Formula & Theory & Remark & log10(k$_f$/s⁻¹) at 200 °C, per site at unit coverages & log10(k$_f$/s⁻¹) at 300 °C, per site at unit coverages & log10(k$_f$/s⁻¹) at 400 °C, per site at unit coverages & log10 of the backward rate constant in site⁻¹ s⁻¹ at 300 °C and unit coverages \\
\hline
the reaction CH3C(CH2)C(CH2)(CH3)O* + O* → CH3C(CH)C(CH2)(CH3)O* + OH* on Ru(0001) & harmonic transition-state theory on r2SCAN+rVV10//rev-vdW-DF2 & the same calculation in rev-vdW-DF2 missed its lab check on barriers & -3.2 & -0.3 & 1.7 & 2.2 \\